formula, case, method, remark, quadrupole coupling C_Q of ¹⁷O [MHz], field-gradient asymmetry η
InGaZnO₄ in the amorphous phase, "O atom (neighbours Ga at 1.77 Å (which has 4 O), Ga at 1.85 Å (4 O), Zn at 2.01 Å (4 O); 3.07 Å from the defect) at an O vacancy holding one H (charge +1; as H on metal; the missing O was bonded to 2 Ga and 1 Zn; nearest metals Ga at 1.8 Å, Zn at 1.8 Å, Ga at 2.9 Å, Zn at 3.8 Å and Ga at 3.9 Å)", DFT (r2SCAN), such values missed their lab check; a learned potential made the glass, 5.01, 0.38